hybrid DFT (HSE06) predicts that the strontium-sulfur pair (Sr_Hf–S_O) in monoclinic HfO2 (charge -1, spin 1/2, on the O site with 3 Hf at a mean 2.08 Å, about C1 symmetry, nucleus: O with 4 Hf at 2.14 to 2.29 Å, 2.91 Å from the atom with the most spin) (remark: this charge is never the stable one) has a principal component of A(¹⁷O) with the smallest absolute value of -4.06 MHz, a ¹⁷O HFC principal value Aii (second largest in magnitude) of -4.21 MHz, a principal component of A(¹⁷O) with the largest absolute value of -10.6 MHz and a core spin-polarisation contribution to A_iso(¹⁷O) of 1.55 MHz.
hybrid DFT (HSE06) gives platinum at the hafnium position in HfO4Zr [Pc] (polar orthorhombic phase, Hf and Zr in alternate (001) planes, charge -1, spin 1/2, about C1 symmetry, nucleus: O with 2 Zr at 2.06 to 2.16 Å and 1 Hf at 2.10 Å, 2.63 Å from the atom with the most spin) a principal component of A(¹⁷O) with the smallest absolute value of -18.8 MHz, a ¹⁷O HFC principal value Aii (second largest in magnitude) of -18.9 MHz, a principal component of A(¹⁷O) with the largest absolute value of -39.2 MHz and a core spin-polarisation contribution to A_iso(¹⁷O) of 5.18 MHz.
hybrid DFT (HSE06) predicts that the zinc-yttrium pair (Zn_Al–Y_Al) in sapphire (Al2O3) (charge +2, spin 3/2, about C1 symmetry, nucleus: O with 4 Al at 1.88 to 2.04 Å, 2.45 Å from the atom with the most spin) (remark: the ground state is unsure) has a principal component of A(¹⁷O) with the smallest absolute value of 1.13 MHz, a ¹⁷O HFC principal value Aii (second largest in magnitude) of 1.29 MHz, a principal component of A(¹⁷O) with the largest absolute value of -24.4 MHz and a core spin-polarisation contribution to A_iso(¹⁷O) of 7.11 MHz.
hybrid DFT (HSE06) gives strontium at the gallium position in beta-Ga2O3 [C2/m] (charge 0, spin 1/2, on the Ga site with 6 O at a mean 2.00 Å, about C1 symmetry, nucleus: O with 2 Ga at 1.90 to 2.09 Å and 1 Sr at 2.39 Å, with the most spin) (remark: a lower, rearranged state exists) a principal component of A(¹⁷O) with the smallest absolute value of 13.1 MHz, a ¹⁷O HFC principal value Aii (second largest in magnitude) of 15.0 MHz, a principal component of A(¹⁷O) with the largest absolute value of -288 MHz and a core spin-polarisation contribution to A_iso(¹⁷O) of 85.9 MHz.
hybrid DFT (HSE06) predicts that the sulfur-boron pair (S_O–B_Si) in α-quartz O2Si [P3_221] (charge 0, spin 1/2, about C1 symmetry, nucleus: O with 2 Si at 1.61 Å, 3.02 Å from the atom with the most spin) has a principal component of A(¹⁷O) with the smallest absolute value of -5.32 MHz, a ¹⁷O HFC principal value Aii (second largest in magnitude) of -5.36 MHz, a principal component of A(¹⁷O) with the largest absolute value of -12.0 MHz and a core spin-polarisation contribution to A_iso(¹⁷O) of 1.49 MHz.
hybrid DFT (HSE06) gives Zr on La's site next to a vacancy of O in hexagonal La2O3 [P-3m1] (charge -2, spin 3/2, on the O site with 4 La at a mean 2.39 Å, about C3v symmetry, nucleus: O with 4 La at 2.35 to 2.43 Å, 2.39 Å from the atom with the most spin, mean of 6 alike) a principal component of A(¹⁷O) with the smallest absolute value of -0.24 MHz, a ¹⁷O HFC principal value Aii (second largest in magnitude) of 0.53 MHz, a principal component of A(¹⁷O) with the largest absolute value of -1.77 MHz and a core spin-polarisation contribution to A_iso(¹⁷O) of 0.57 MHz.
hybrid DFT (HSE06) predicts that the vacancy-titanium pair (V_O–Ti_Mg) in rock-salt MgO (charge +1, spin 1/2, about C2v symmetry, nucleus: O with 1 Ti at 2.10 Å and 5 Mg at 2.11 to 2.13 Å, 2.1 Å from the atom with the most spin, mean of 2 alike) has a principal component of A(¹⁷O) with the smallest absolute value of 3.52 MHz, a ¹⁷O HFC principal value Aii (second largest in magnitude) of 3.87 MHz, a principal component of A(¹⁷O) with the largest absolute value of -12.5 MHz and a core spin-polarisation contribution to A_iso(¹⁷O) of 3.05 MHz.